Computed values

Pd3ScSi2 in No. 12 was studied in DFT (r2SCAN), where its volume equals 15.8 Å³/atom.

Within r²SCAN+rVV10, Co2La10Cs2I17 in No. 12 is found to have a magnetic moment of 0.00 μB/atom.

C18H13NO in C2/c was studied in r²SCAN+SOC, where its valence spin splitting equals 0.00 meV, its valence spin splitting coefficient α equals 0.00 eV Å, its conduction spin splitting equals 0.00 meV and its conduction spin splitting coefficient α equals 0.00 eV Å.

DyCoSi in Pnma was studied in DFT (r2SCAN), where its net moment without 4f moments equals 0.00 μB per formula unit.

Within DFT (r2SCAN), PtPdZr4 in No. 65 is found to have a permittivity at 633 nm (ε1) of -4.2 and a permittivity at 633 nm (ε2) of 28.

Ga3Zn4La2Si in No. 115 was studied in DFT (r2SCAN), where its field gradient Vzz (La) equals 4.65 ×10²¹ V/m², its field gradient's asymmetry (La) equals 0.42, its quadrupole coupling size (La) equals 23.2 MHz, its highest NQR line (La) equals 4.88 MHz, its field gradient Vzz (Si) equals -3.75 ×10²¹ V/m² and its field gradient's asymmetry (Si) equals 0.00.

Within DFT (r2SCAN), CrLiKO4 in No. 33 is found to have a bulk modulus of 31 GPa.

Within DFT (r2SCAN), Ru4Sc11 in No. 225 is found to have a bulk modulus of 97 GPa.